Ta3CuAl2C (Fd-3m)
functional: r2SCAN, intrinsic part, bands filled at 300 K
spin Hall conductivity in r2SCAN: -1386 ħ/e S/cm
spin Hall conductivity in r2SCAN with the spin along its own flow: 0 ħ/e S/cm

IrPd6Ge (Fm-3m)
functional: r2SCAN, intrinsic part, bands filled at 300 K
spin Hall conductivity in r2SCAN: 441 ħ/e S/cm
spin Hall conductivity in r2SCAN with the spin along its own flow: 0 ħ/e S/cm

HfTa2Te2 (I4mm)
functional: r2SCAN, intrinsic part, bands filled at 300 K
spin Hall conductivity in r2SCAN: 59 ħ/e S/cm
spin Hall conductivity in r2SCAN with the spin along its own flow: 161 ħ/e S/cm

Hf4NH5 (R3m)
functional: r2SCAN, intrinsic part, bands filled at 300 K
spin Hall conductivity in r2SCAN: -861 ħ/e S/cm
spin Hall conductivity in r2SCAN with the spin along its own flow: 289 ħ/e S/cm

Rh4Pd4Ge (I4/mmm)
functional: r2SCAN, intrinsic part, bands filled at 300 K
remark: without its moments
spin Hall conductivity in r2SCAN: 780 ħ/e S/cm
spin Hall conductivity in r2SCAN with the spin along its own flow: 79 ħ/e S/cm

HfTa8MoGa2 (Cccm)
functional: r2SCAN, intrinsic part, bands filled at 300 K
spin Hall conductivity in r2SCAN: -524 ħ/e S/cm
spin Hall conductivity in r2SCAN with the spin along its own flow: 275 ħ/e S/cm

MgBi2 (R-3m)
functional: r2SCAN, intrinsic part, bands filled at 300 K
spin Hall conductivity in r2SCAN: 418 ħ/e S/cm
spin Hall conductivity in r2SCAN with the spin along its own flow: 170 ħ/e S/cm

Pt2AuO6 (P4_2/mnm)
functional: r2SCAN, intrinsic part, bands filled at 300 K
spin Hall conductivity in r2SCAN: 72 ħ/e S/cm
spin Hall conductivity in r2SCAN with the spin along its own flow: 129 ħ/e S/cm

Nb3Cu (Pm-3n)
functional: r2SCAN, intrinsic part, bands filled at 300 K
remark: without its moments
spin Hall conductivity in r2SCAN: -274 ħ/e S/cm
spin Hall conductivity in r2SCAN with the spin along its own flow: 0 ħ/e S/cm

Nb2WO3 (P4/mmm)
functional: r2SCAN, intrinsic part, bands filled at 300 K
remark: without its moments
spin Hall conductivity in r2SCAN: -202 ħ/e S/cm
spin Hall conductivity in r2SCAN with the spin along its own flow: 47 ħ/e S/cm

BiPtSe (P2_13)
functional: r2SCAN, intrinsic part, bands filled at 300 K
spin Hall conductivity in r2SCAN: 283 ħ/e S/cm

IrGaGe (P4mm)
functional: r2SCAN, intrinsic part, bands filled at 300 K
spin Hall conductivity in r2SCAN: 716 ħ/e S/cm
spin Hall conductivity in r2SCAN with the spin along its own flow: 18 ħ/e S/cm

PtAuInBi (P3m1)
functional: r2SCAN, intrinsic part, bands filled at 300 K
spin Hall conductivity in r2SCAN: -295 ħ/e S/cm
spin Hall conductivity in r2SCAN with the spin along its own flow: 253 ħ/e S/cm

Ta4CN (P-3m1)
functional: r2SCAN, intrinsic part, bands filled at 300 K
spin Hall conductivity in r2SCAN: -703 ħ/e S/cm
spin Hall conductivity in r2SCAN with the spin along its own flow: 42 ħ/e S/cm

Tl3Nb4O8 (P-6m2)
functional: r2SCAN, intrinsic part, bands filled at 300 K
spin Hall conductivity in r2SCAN: 14 ħ/e S/cm
spin Hall conductivity in r2SCAN with the spin along its own flow: 38 ħ/e S/cm

Ta3Al (Pm-3n)
functional: r2SCAN, intrinsic part, bands filled at 300 K
spin Hall conductivity in r2SCAN: -644 ħ/e S/cm
spin Hall conductivity in r2SCAN with the spin along its own flow: 0 ħ/e S/cm